DFT results

r2SCAN with HSE06 band edges gives N substituting for Sb in half-Heusler HfCoSb (F-43m) (in the growth that favours it most) (remark: further charges may be stable) a ΔEf(q = -3) with the Fermi energy at the VBM of 8.72 eV and a ΔEf(q = -4) with the Fermi energy at the VBM of 9.83 eV.
r2SCAN+rVV10 with HSE06 band edges gives interstitial Cd in HgCd2Se3 (Cc) (in the growth that favours it most) (remark: further charges may be stable) a ΔEf(q = +2) with the Fermi energy at the VBM of -0.24 eV, a ΔEf(q = +1) with the Fermi energy at the VBM of 0.67 eV and a ΔEf(q = 0) with the Fermi energy at the VBM of 1.60 eV.
r2SCAN+rVV10 with HSE06 band edges gives Cl substituting for Se in HfSe3 (P21/m) (site 2e at 0.74 0.25 0.45, in the growth that favours it most) a ΔEf(q = +1) with the Fermi energy at the VBM of 0.18 eV and a ΔEf(q = 0) with the Fermi energy at the VBM of 1.09 eV.
r2SCAN with HSE06 band edges predicts that F substituting for Se in ordered ZnSe0.875S0.125 (F-43m) (site 24g at 0.5 0.25 0.25, in the growth that favours it most) has a ΔEf(q = +1) with the Fermi energy at the VBM of -0.14 eV, a ΔEf(q = 0) with the Fermi energy at the VBM of 2.18 eV and a ΔEf(q = -1) with the Fermi energy at the VBM of 3.74 eV.
r2SCAN+rVV10 with HSE06 band edges predicts that S vacancy in Mo2SeS3 (P3m1) (site 1b at 1/3 2/3 0.88, in the growth that favours it most) has a ΔEf(q = 0) with the Fermi energy at the VBM of 1.80 eV, a ΔEf(q = -1) with the Fermi energy at the VBM of 2.62 eV and a ΔEf(q = -2) with the Fermi energy at the VBM of 4.18 eV.
r2SCAN with HSE06 band edges gives Cl substituting for S in ordered MgSe0.5S0.5 (P3m1) (in the growth that favours it most) (remark: further charges may be stable) a ΔEf(q = +1) with the Fermi energy at the VBM of -2.14 eV and a ΔEf(q = -1) with the Fermi energy at the VBM of 5.72 eV.
r2SCAN with HSE06 band edges gives Dy on Cd's site in Cu2CdSiSe4 (Pmn21) (in the growth that favours it most) (remark: further charges may be stable) a ΔEf(q = +1) with the Fermi energy at the VBM of 0.52 eV, a ΔEf(q = 0) with the Fermi energy at the VBM of 2.07 eV and a ΔEf(q = -1) with the Fermi energy at the VBM of 4.03 eV.
r2SCAN with HSE06 band edges gives Li substituting for Ca in Ca2Ti3O8 (C2/m) (in the growth that favours it most) a ΔEf(q = +2) with the Fermi energy at the VBM of 0.20 eV, a ΔEf(q = +1) with the Fermi energy at the VBM of 1.01 eV and a ΔEf(q = -1) with the Fermi energy at the VBM of 3.05 eV.
r2SCAN with HSE06 band edges gives a Ca-site vacancy in CaP (P-62m) (site 3g at 0.64 0 0.5, in the growth that favours it most) (remark: further charges may be stable) a ΔEf(q = -2) with the Fermi energy at the VBM of 2.76 eV.
r2SCAN with HSE06 band edges predicts that Er substituting for In in In2Ti2O7 (C2/m) (in the growth that favours it most) has a ΔEf(q = 0) with the Fermi energy at the VBM of 0.01 eV.
r2SCAN with HSE06 band edges predicts that Li in an interstitial position in cubic Y2O3 (Ia-3) (in the growth that favours it most) has a ΔEf(q = +1) with the Fermi energy at the VBM of -3.73 eV.
r2SCAN with HSE06 band edges gives Be substituting for B in PbB4O7 (Pmn21) (site 4b at 0.25 0.82 0.97, in the growth that favours it most) (remark: further charges may be stable) a ΔEf(q = +1) with the Fermi energy at the VBM of 2.17 eV, a ΔEf(q = 0) with the Fermi energy at the VBM of 1.17 eV and a ΔEf(q = -1) with the Fermi energy at the VBM of 2.02 eV.